Simulation summary

NbRu₅Al₄ in P4/mmm, tetragonal by BEEF-vdW -> volume 14 Å^3/atom